Computed values

α-aluminium oxide (R-3c), O-site vacancy (V(O)), net spin 1 μB at charge +1 and 0 μB at charge 0; DD-r²SCAN (remark: such values missed their lab check); Franck–Condon relaxation energy in charge state +1 after a vertical transition from charge state 0 1.75 eV; Huang–Rhys factor in charge state +1, starting from the geometry of charge state 0 27; effective harmonic phonon energy of the q = +1 potential energy curve in the +1/0 configuration coordinate diagram 57 meV; Franck–Condon relaxation energy in charge state 0 after a vertical transition from charge state +1 1.67 eV; Huang–Rhys factor in charge state 0, starting from the geometry of charge state +1 27; effective harmonic phonon energy of the q = 0 potential energy curve in the +1/0 configuration coordinate diagram 56 meV
Si (elemental silicon), defect pair of interstitial H and interstitial Fe (H(i)–Fe(i)), net spin 2 μB at charge +1 and 3 μB at charge 0, in a metastable form at charge +1; DFT-r2SCAN (remark: the spin is unsure; such values missed their lab check); Franck–Condon relaxation energy in charge state +1 after a vertical transition from charge state 0 0.06 eV; Huang–Rhys factor in charge state +1, starting from the geometry of charge state 0 2.8; effective harmonic phonon energy of the q = +1 potential energy curve in the +1/0 configuration coordinate diagram 23 meV; Franck–Condon relaxation energy in charge state 0 after a vertical transition from charge state +1 0.07 eV; Huang–Rhys factor in charge state 0, starting from the geometry of charge state +1 2.9; effective harmonic phonon energy of the q = 0 potential energy curve in the +1/0 configuration coordinate diagram 24 meV